Computed values

MgZn3O4 in P3m1, biaxially strained by +1.2% in the (0001) plane | PBE | (0001) out-of-plane strain -1.174 %
TaMoN2 in Imm2 | MACE-MPA-0 (machine-learned potential) | mean atomic volume 10.5 Å³ per atom